DFT results

At the LDA level, a neutral indium-site vacancy (V_In) in orthorhombic InSc2YN4 (#65) (32-site supercell, all Δμ = 0 relative to the elemental phases) (remark: doubtful: it includes the strain energy of another functional's geometry) shows a defect formation energy of 5.67 eV.

At the r2SCAN+SOC level, a neutral tellurium-site vacancy (V_Te) in cubic Sr4SbTe3 (#221) (32-site supercell, all Δμ = 0 relative to the elemental phases) shows a defect formation energy of 2.12 eV.

At the PBEsol+D3(BJ) level, neutral interstitial rubidium (Rb_i) in tetragonal Mg4RbSb3 (#123) (32-site supercell, all Δμ = 0 relative to the elemental phases) (remark: doubtful: it includes the strain energy of another functional's geometry) shows a defect formation energy of 0.31 eV.

At the PET-MAD-S 1.6 (machine-learned potential) level, a neutral ruthenium-site vacancy (V_Ru) (site 2 of 3) in orthorhombic Ru3TiP2 (#26) (24-site supercell, all Δμ = 0 relative to the elemental phases) shows a defect formation energy of 1.81 eV.

At the PBEsol level, a neutral tungsten-site vacancy (V_W) (site 1 of 5) in orthorhombic ordered W0.625Mo0.375 (#25) (W-rich case, periodic cell with 32 atoms) shows a defect formation energy of 3.47 eV.

At the TM level, neutral antisite cobalt on the silicon sublattice (Co_Si) (site 4 of 4) in monoclinic NiCo3Si8 (#12) (36-site supercell, all Δμ = 0 relative to the elemental phases) (remark: doubtful: it includes the strain energy of another functional's geometry) shows a defect formation energy of 1.46 eV.

According to PBEsol, neutral antisite magnesium on the strontium sublattice (Mg_Sr) (next to 7 Zn) in orthorhombic ordered SrMg0.25Zn0.75 (#25) (32-site supercell, all Δμ = 0 relative to the elemental phases) has a defect formation energy of 0.47 eV.

According to BEEF-vdW, a neutral indium-site vacancy (V_In) (site 1 of 2) in tetragonal In3Sc2YN6 (#123) (48-site supercell, all Δμ = 0 relative to the elemental phases) (remark: doubtful: it includes the strain energy of another functional's geometry) has a defect formation energy of 3.92 eV.

According to PET-OMat-S (machine-learned potential), a neutral Ga vacancy (8-fold site) in SrCo2Ga5 (Immm) (32-atom cell, from the pure elements) has a defect formation energy of 1.70 eV.

According to PBEsol, a neutral Cr-on-Ni antisite (site 1 of 5) in CrNi14Cu (P4/mmm) (32-atom cell, from the pure elements) (remark: doubtful) has a defect formation energy of -0.49 eV.

According to PBEsol, neutral interstitial carbon (C_i) in tetragonal ZrHf4CN4 (#107) (50-site supercell, all Δμ = 0 relative to the elemental phases) (remark: doubtful) has a defect formation energy of 4.35 eV.

At the r²SCAN level, a neutral nitrogen-site vacancy (V_N) (site 2 of 3) in trigonal Nb3Ta2C2N3 (#156) (40-site supercell, all Δμ = 0 relative to the elemental phases) shows a defect formation energy of 3.98 eV.

According to PBEsol, neutral antisite zirconium on the hafnium sublattice (Zr_Hf) in orthorhombic ZrHfO2Se2 (#25) (24-site supercell, all Δμ = 0 relative to the elemental phases) (remark: doubtful) has a defect formation energy of 0.14 eV.

According to TPSS, a neutral H interstitial in SrZnB2O5 (C2) (27-atom cell, from the pure elements) (remark: doubtful: it includes the strain energy of another functional's geometry) has a defect formation energy of 2.85 eV.

According to PET-OMat-S (machine-learned potential), a neutral selenium-site vacancy (V_Se) (3-fold site) in monoclinic ZrTl2Se3 (#11) (24-site supercell, all Δμ = 0 relative to the elemental phases) has a defect formation energy of 3.00 eV.

At the r²SCAN level, a neutral gallium-site vacancy (V_Ga) (site 1 of 3) in trigonal Ga3In5Se5S3 (#156) (48-site supercell, all Δμ = 0 relative to the elemental phases) (remark: doubtful: it includes the strain energy of another functional's geometry) shows a defect formation energy of 2.44 eV.